DFT results

Q: What does r2SCAN give for VWCr (Cmcm)?
A: The colour CIELAB (L*) is 81, the colour CIELAB (a*) is -1, the colour CIELAB (b*) is -1 and the colour CIELAB (C*) is 2.

Task: estimate the r2SCAN result for TiRhIrGe (I-4m2).
Answer: mean Bader charge (Ti) 1.53 e, mean Bader charge (Rh) -0.61 e, mean Bader charge (Ir) -1.10 e and mean Bader charge (Ge) 0.18 e

Task: estimate the r²SCAN+U result for TiTaV$_2$O$_6$ (P1).
Answer: electrons per atom (filled shells, O 2p) 5.0 and band centre from the valence band top (filled shells, O 2p) -5.47 eV

Task: estimate the r²SCAN+rVV10 result for Cs3InPu2Br9 (C2/m).
Answer: volume 41.0 Å³/atom

Q: What does r2SCAN give for BaNiIn$_4$ (Cmcm)?
A: The states at the Fermi level is 0.37 per eV per atom.

Task: estimate the r2SCAN result for YMg$_4$Pd$_{15}$ (P4/mmm).
Answer: unscreened plasma energy of free electrons 4.51 eV, least unscreened plasma energy over polarisations 4.02 eV, plasmonic quality −ε1/ε2 at 633 nm 0.12, sunlight absorbed by an opaque piece 37 %, daylight through a 10 nm film 26 % and width of hyperbolic range 0.00 eV

Task: estimate the r2SCAN result for V2CoIrGe2 (Pm).
Answer: mean electron mass 0.50 m_e

Task: estimate the r2SCAN result for Ag$_2$MnCr$_2$S$_6$ (C2/m).
Answer: elastic constant (C46) 1.5 GPa

Task: estimate the r2SCAN result for V$_8$Os (I4/mmm).
Answer: reflectance (450 nm) 53 %, reflectance (550 nm) 57 %, reflectance (633 nm) 56 % and reflectance (650 nm) 56 %

Q: What does r2SCAN give for LaIr$_2$Ga$_3$ (Cmcm)?
A: The permittivity at 633 nm (ε1) is -4.8 and the permittivity at 633 nm (ε2) is 16.

Q: What does r²SCAN+U give for K$_2$BaMnV$_2$O$_8$ (P-3m1)?
A: The electrons per atom (filled shells, K 3p) is 5.9, the band centre from the valence band top (filled shells, K 3p) is -12.20 eV, the electrons per atom (filled shells, Ba 5p) is 5.9, the band centre from the valence band top (filled shells, Ba 5p) is -11.42 eV, the electrons per atom (filled shells, Mn 3d) is 5.1 and the band centre from the valence band top (filled shells, Mn 3d) is -2.04 eV.

Task: estimate the r2SCAN result for BaPd(PO$_4$)$_2$ (R-3).
Answer: gap slope with pressure 15.6 meV/GPa, computed gap slope with log volume -1.00 eV, computed least direct gap slope with log volume -1.11 eV and hydrostatic bulk modulus 64.2 GPa

Task: estimate the HSE06 result for KRh(SO$_4$)$_2$ (C2/m).
Answer: computed least direct gap 3.46 eV and computed band gap with spin-orbit coupling 3.46 eV

Task: estimate the r²SCAN+rVV10 result for PbTe (P6$_3$/mmc).
Answer: nearest neighbours (Pb–Te) 3.16 Å

Q: What does r2SCAN give for WFe5 (P4/mmm)?
A: The absorption of a small sphere in water (400 to 700 nm) is 12 μm²/μm³ and the absorption of a small sphere in water (700 to 1350 nm) is 4.4 μm²/μm³.

Task: estimate the r2SCAN result for LiLa$_4$CuO$_8$ (Cmmm).
Answer: electrons per atom (filled shells, La 5d) 1.2, band centre from the valence band top (filled shells, La 5d) -2.58 eV, electrons per atom (filled shells, La 4f) 0.2, band centre from the valence band top (filled shells, La 4f) -1.73 eV, electrons per atom (filled shells, Cu 3d) 9.0 and band centre from the valence band top (filled shells, Cu 3d) -3.31 eV

Q: What does r2SCAN give for La2MgFe2 (Cmmm)?
A: The magnetisation is 0.38 T and the spin polarisation at Fermi level is -12 %.

Task: estimate the r²SCAN+rVV10 result for RbSnSb (R3m).
Answer: electrons per atom (filled shells, Sb 5s) 1.7, band centre from the valence band top (filled shells, Sb 5s) -9.08 eV, electrons per atom (filled shells, Sb 5p) 3.6 and band centre from the valence band top (filled shells, Sb 5p) -2.37 eV

Q: What does r2SCAN give for Mg3Rh (Pmmn)?
A: The energy of formation is -0.31 eV/atom.

Q: What does r²SCAN+U give for Ag$_2$Cu$_3$F$_{10}$ (P1)?
A: The energy of formation is -1.58 eV/atom.

Q: What does r²SCAN+U give for Ca$_2$TiWO$_6$ (P-1)?
A: The bulk over shear modulus is 2.66, the longitudinal sound speed is 6.93 km/s, the transverse sound speed is 3.47 km/s, the mean sound speed is 3.89 km/s, the Debye temperature is 510 K and the minimum lattice thermal conductivity is 1.5 W/(m K).

Task: estimate the r²SCAN+rVV10 result for Sr$_3$SbN (P6$_3$/mmc).
Answer: distance to the next valence band 0.40 eV

Task: estimate the r2SCAN result for Cu2TiIn (P63/mmc).
Answer: electrons per atom (filled shells, Cu 3d) 9.7, band centre from the Fermi level (filled shells, Cu 3d) -3.59 eV, electrons per atom (filled shells, Ti 3d) 2.9, band centre from the Fermi level (filled shells, Ti 3d) -1.74 eV, electrons per atom (filled shells, In 5s) 1.2 and band centre from the Fermi level (filled shells, In 5s) -6.51 eV

Task: estimate the r2SCAN result for RaGdB$_{12}$ (P4/mmm).
Answer: mean Bader charge (Ra) 1.41 e, mean Bader charge (Gd) 1.87 e and mean Bader charge (B) -0.27 e